Task: estimate the GW (G0W0 from PBE) result for Sn2SSe in #31.
Answer: calculated Eg^dir 1.113 eV

Q: What does DFT (PBE) give for a two-dimensional crystal of Mo2V2Se3Te5 (remark: doubtful)?
A: The electron work function is 4.7 eV.